Calculated properties

Ir1 P1 Zr1(10-10) slab [P-62m], 22.1-Å-thick slab / rev-vdW-DF2 / density of states within about 0.2 eV of the Fermi level: 0.558 states/eV per atom